First-principles data

NiCuAl2 (P4/mmm, tetragonal) by DFT-r2SCAN → DOS within ~0.4 eV of E_F 0.221 states/eV per atom
AgCuIn4 (I422, tetragonal), Vac_Cu^{0} defect, cell size N_atoms = 24 by DFT-PBEsol → DOS within ~0.4 eV of E_F 0.411 states/eV per atom
rutile iridium oxide, F_O defect, 1/16 substitution by DFT-PBEsol → DOS within ~0.4 eV of E_F 0.462 states/eV per atom
Si4GeC3 (P-43m), neutral C vacancy, 32-atom cell by DFT-PBE (remark: doubtful) → DOS within ~0.4 eV of E_F 0.041 states/eV per atom
AuCu2Sn3 (Cm, monoclinic), Pb_Sn defect (site 6 of 6), 5.56% Pb substitution by DFT-PBEsol → DOS within ~0.4 eV of E_F 0.380 states/eV per atom
WSiC2 (P3m1, trigonal), Cu_i^{0} defect, cell size N_atoms = 36 by WC → DOS within ~0.4 eV of E_F 0.313 states/eV per atom
W3MoB8 (P3m1, trigonal) by DFT-PBEsol → DOS within ~0.4 eV of E_F 0.278 states/eV per atom
Hf3Zr3N4 (Cm, monoclinic), O_N defect (site 4 of 4), 12.5% O substitution by DFT-PBEsol → DOS within ~0.4 eV of E_F 0.458 states/eV per atom
Li4Ga4SiGe3 (P-43m) by DFT-PBEsol → DOS within ~0.4 eV of E_F 0.058 states/eV per atom, Hill-averaged shear modulus G_H 39.71 GPa, VRH-averaged elastic modulus E 96.75 GPa, frequency of the highest optical mode at Γ in the computed cell 338.1 cm-1, enthalpy of mixing ΔH_mix from the F-43m end members LiGaSi and LiGaGe 1.414 meV/atom, isotropic Poisson ratio (VRH) 0.218
PtHg4 (Im-3m, cubic) by DFT-r2SCAN → DOS within ~0.4 eV of E_F 0.180 states/eV per atom
PbSiGe2 (P-4m2), Ga substituting for Si, 1 in 8 by DFT-r2SCAN (remark: doubtful) → DOS within ~0.4 eV of E_F 0.136 states/eV per atom
FeCo2NiPd4 (Pm, monoclinic) by DFT-PBEsol → DOS within ~0.4 eV of E_F 1.055 states/eV per atom, spin polarisation in the vicinity of the Fermi level -61.68 %, largest atomic spin magnetic moment 2.923 Bohr magnetons, enthalpy of mixing ΔH_mix from the Pm end members FeCo2Ni5 and FeCo2Pd5 36.65 meV/atom
Mg3Ru2 (P4_132, cubic) by DFT-PBEsol → DOS within ~0.4 eV of E_F 0.507 states/eV per atom
TiCoNiSi6 (P3m1, trigonal) by DFT-r2SCAN → DOS within ~0.4 eV of E_F 0.258 states/eV per atom
HfWO4 (Pmmm) by DFT-PBE → DOS within ~0.4 eV of E_F 0.489 states/eV per atom
NaYAsBr (P4/mmm, tetragonal) by DFT-PBEsol → DOS within ~0.4 eV of E_F 0.036 states/eV per atom